Task: estimate the r2SCAN+rVV10 result for NiAl(110) on a LaAlO<sub>3</sub>(10−14) (rhombohedral perovskite type) substrate.
Answer: spacing 2.10 Å

Q: What does r2SCAN+rVV10 give for Pd(111) on a TiO2-terminated BaTiO<sub>3</sub>(001) (cubic perovskite type) substrate?
A: The spacing is 2.21 Å.

Task: estimate the r2SCAN+rVV10 result for Pd(001) on an In<sub>2</sub>O<sub>3</sub>(01−12) (corundum structure) substrate.
Answer: spacing 2.04 Å

Task: estimate the r2SCAN+rVV10 result for Al(111) on a NaF(110) (rock salt type) substrate.
Answer: spacing 2.39 Å

Q: What does r2SCAN+rVV10 give for Sc(0001) on a LiCl(001) (rock salt type) substrate?
A: The spacing is 2.34 Å.

Task: estimate the r2SCAN+rVV10 result for Ni(001) on a LiF(001) (rock salt type) substrate.
Answer: spacing 2.38 Å

Task: estimate the r2SCAN+rVV10 result for Co(0001) on a TiO<sub>2</sub>(110) (rutile structure) substrate.
Answer: spacing 1.55 Å

Task: estimate the r2SCAN+rVV10 result for Co(0001) on La2SiO5(100) (X1 oxyorthosilicate structure).
Answer: spacing 1.75 Å

Task: estimate the r2SCAN+rVV10 result for Rh(111) on SrO-ended SrTiO3(001) (cubic perovskite structure).
Answer: spacing 2.45 Å

Task: estimate the r2SCAN+rVV10 result for CuZn(110) on a TiO2-terminated SrTiO<sub>3</sub>(001) (cubic perovskite type) substrate.
Answer: spacing 2.49 Å

Q: What does r2SCAN+rVV10 give for Nb(110) on a LaOBr(001) (matlockite type) substrate?
A: The spacing is 2.30 Å.

Task: estimate the r2SCAN+rVV10 result for Ni(111) on TiO2(110) (rutile structure).
Answer: spacing 1.68 Å

Q: What does r2SCAN+rVV10 give for Sb(0001) on a Li<sub>2</sub>O(111) (antifluorite type) substrate?
A: The spacing is 3.05 Å.

Task: estimate the r2SCAN+rVV10 result for Cu(001) on a NbN(110) (rock salt type) substrate.
Answer: spacing 1.98 Å

Task: estimate the r2SCAN+rVV10 result for Rh(001) on a CaTiO<sub>3</sub>(001) (orthorhombic perovskite type) substrate.
Answer: spacing 1.95 Å

Q: What does r2SCAN+rVV10 give for RuAl(110) on a LaOCl(001) (matlockite type) substrate?
A: The spacing is 2.51 Å.